formula  space group  functional  remark  heat of formation [eV/atom]
Mg$_{2}$TeS  Cm  DFT (r2SCAN)  -  -1.30
Ti$_{2}$ScSb  Cmcm  SCAN+rVV10  doubtful: it includes the strain energy of another functional's geometry  -0.63